Simulation summary

Formula  Symmetry  Theory  Calculated smallest direct gap [eV]  experiment
cubic boron arsenide  F-43m  GW (G₀W₀@PBEsol)  4.100  smallest direct gap = 4.12 eV (298 K, ellipsometry)
MgZnSSe  P3m1  MS2  2.217  -